| Formula | Space group | System | Theory | Ionization potential [eV] |
|---|---|---|---|---|
| Ag₂O₃S(001) surface | #14 | slab thickness = 14.1 Å | r2SCAN+D4 | 6.21 |